Calculated properties

PBEsol ΔSCF on r2SCAN+rVV10 geometries gives a surface Ga atom (bonded to 4 O, and to N of the adsorbate; 1.1 Å below the adsorbate-free surface's top heavy atom) beside the adsorbed product of the step O-In(NMe2)2* + H2O → O-In(NMe2)(OH)* + HNMe2 (earlier: In(NMe2)3 monomer binds at O-H and loses NMe2 as HNMe2) on amorphous InGaZnO4 with 6.9 OH per nm² (coverage 0.86 per nm²) (remark: its lab check passed, but had no case like this; one small patch, and a learned potential made the glass; the surface is metastable, as it has a lower form; its calibration, in a metal, may not carry over; the product may have lower forms) an E$_B$(Ga 2p3/2) (adsorbate-free surface E$_{vac}$ = 0, calibrated to one experimental line) of 1121.67 eV.